Calculated properties

Ga3N2As (P3m1) ((10-10) plane strained biaxially by +2%, remaining dimensions unchanged) was studied in r2SCAN+rVV10+SOC, where its calculated bandgap energy equals 0.00 eV. Within HSE06, ordered AlAs0.25Sb0.75 (R3m) is found to have a calculated bandgap energy of 1.09 eV. Within r2SCAN, ZnO (I4cm) (-4.5% biaxial strain in the (110) plane) is found to have a calculated bandgap energy of 1.38 eV. Experimentally, unstrained ZnO (phase not stated) has a band gap of 3.2 eV (probably optical gap). Within r2SCAN, KLiGa2S4 (I-4) is found to have a calculated bandgap energy of 3.14 eV. T′-lanthanum cuprate (I4/mmm) ((100) plane strained biaxially by -2.25%, remaining dimensions unchanged) was studied in HISS, where its calculated bandgap energy equals 0.00 eV. AuAg2Zn (I4/mmm) (fixed AuCu2Zn cell) was studied in HSE06, where its calculated bandgap energy equals 0.00 eV. Within HSE03, Ti4N2AsSb (P-6m2) is found to have a calculated bandgap energy of 0.00 eV. Within r2SCAN, LiLu2NbO6 (R3) is found to have a calculated bandgap energy of 4.21 eV. Within r2SCAN+D3(BJ), MgHg3SeTe3 (R3m) (fixed MgCd3SeTe3 cell) (remark: doubtful: the gap is so narrow that the bands may be crossed or inverted) is found to have a calculated bandgap energy of 0.04 eV. cobalt monosilicide (C2/m) was studied in LAK, where its calculated bandgap energy equals 0.00 eV. Within r2SCAN+rVV10, HfSiC2 (P63mc) is found to have a calculated bandgap energy of 1.39 eV. ZrZnAg2 (I-4m2) was studied in WC, where its calculated bandgap energy equals 0.00 eV.